Calculated properties

monoclinic Al3Pd2Sr4 in C2/m by DFT (r2SCAN) -> ρ × λ (worst axis) 42.6 ×10⁻¹⁶ Ω m²
YIrIn4 in Cmcm by DFT (r2SCAN) -> ρ × λ (worst axis) 29.2 ×10⁻¹⁶ Ω m²